We ran r2SCAN with spin–orbit coupling on K6BrF5 (C2/m, monoclinic) and found that its valence split off energy is 0.38 eV, its valence spin splitting is 0.00 meV, its valence spin splitting coefficient α is 0.00 eV Å, its conduction spin splitting is 0.00 meV and its conduction spin splitting coefficient α is 0.00 eV Å. We ran r2SCAN with spin–orbit coupling on ordered Cd0.5Zn0.5Te (P3m1, trigonal) and found that its valence split off energy is 0.82 eV, its valence spin splitting is 0.00 meV, its conduction spin splitting is 0.00 meV and its conduction spin splitting coefficient α is 0.10 eV Å. When BaNiH6 (R-3m) is calculated with r2SCAN with spin–orbit coupling, the valence split off energy is 0.099 eV, the valence spin splitting is 0.00 meV, the valence spin splitting coefficient α is 0.00 eV Å, the conduction spin splitting is 0.00 meV and the conduction spin splitting coefficient α is 0.00 eV Å. We ran r2SCAN with spin–orbit coupling on Rb2LiInBr6 (Fm-3m, cubic) and found that its valence split off energy is 0.30 eV, its valence spin splitting is 0.00 meV, its valence spin splitting coefficient α is 0.00 eV Å, its conduction spin splitting is 0.00 meV and its conduction spin splitting coefficient α is 0.00 eV Å. When Ag2HgI4 (I-4) is calculated with r2SCAN with spin–orbit coupling, the valence split off energy is 0.72 eV, the valence spin splitting is 0.00 meV, the valence spin splitting coefficient α is 0.07 eV Å, the conduction spin splitting is 0.00 meV and the conduction spin splitting coefficient α is 0.14 eV Å. When Be4WO7 (F-43m) is calculated with r2SCAN with spin–orbit coupling, the valence split off energy is 0.011 eV, the valence spin splitting is 0.00 meV and the conduction spin splitting is 0.00 meV. When Mg2Si (Fm-3m) is calculated with r2SCAN with spin–orbit coupling, the valence split off energy is 0.032 eV, the valence spin splitting is 0.00 meV, the valence spin splitting coefficient α is 0.00 eV Å, the conduction spin splitting is 0.00 meV and the conduction spin splitting coefficient α is 0.00 eV Å. When CdCo2Se4 (Fd-3m) is calculated with r2SCAN with spin–orbit coupling, the valence split off energy is 0.46 eV, the valence spin splitting is 0.00 meV, the valence spin splitting coefficient α is 0.00 eV Å, the conduction spin splitting is 0.00 meV and the conduction spin splitting coefficient α is 0.00 eV Å. When LiAgIn2Se4 (I-4, tetragonal) is calculated with r2SCAN with spin–orbit coupling, the valence split off energy is 0.24 eV, the valence spin splitting is 0.00 meV, the valence spin splitting coefficient α is 0.07 eV Å and the conduction spin splitting is 0.00 meV. We ran r2SCAN with spin–orbit coupling on ZnIn2SeS3 (P1, triclinic) and found that its valence split off energy is 0.15 eV, its valence spin splitting is 5 meV, its valence spin splitting coefficient α is 0.18 eV Å, its conduction spin splitting is 0.00 meV and its conduction spin splitting coefficient α is 0.14 eV Å. When Cu2In2Te3S (C2, monoclinic) is calculated with r2SCAN with spin–orbit coupling, the valence split off energy is 0.34 eV, the valence spin splitting is 49 meV, the valence spin splitting coefficient α is 1.6 eV Å, the conduction spin splitting is 29 meV and the conduction spin splitting coefficient α is 1.5 eV Å. When Ba5Sb2O2 (P4/mmm) is calculated with r2SCAN with spin–orbit coupling, the valence split off energy is 0.52 eV, the valence spin splitting is 0.00 meV, the valence spin splitting coefficient α is 0.00 eV Å, the conduction spin splitting is 0.00 meV and the conduction spin splitting coefficient α is 0.00 eV Å. When 3C-silicon carbide (F-43m, cubic) is calculated with r2SCAN with spin–orbit coupling, the valence split off energy is 0.014 eV, the valence spin splitting is 0.00 meV and the conduction spin splitting is 0.00 meV. When Li3Tl3PdO8 (R-3m, rhombohedral) is calculated with r2SCAN with spin–orbit coupling, the valence split off energy is 0.087 eV, the valence spin splitting is 0.00 meV, the valence spin splitting coefficient α is 0.00 eV Å, the conduction spin splitting is 0.00 meV and the conduction spin splitting coefficient α is 0.00 eV Å. When Li2GaAlTe4 (I-4, tetragonal) is calculated with r2SCAN with spin–orbit coupling, the valence split off energy is 0.85 eV, the valence spin splitting is 6 meV, the valence spin splitting coefficient α is 0.22 eV Å, the conduction spin splitting is 0.00 meV and the conduction spin splitting coefficient α is 0.09 eV Å. When K2USnO6 (Fm-3m) is calculated with r2SCAN with spin–orbit coupling, the valence split off energy is 0.018 eV, the valence spin splitting is 0.00 meV, the valence spin splitting coefficient α is 0.00 eV Å, the conduction spin splitting is 0.00 meV and the conduction spin splitting coefficient α is 0.00 eV Å.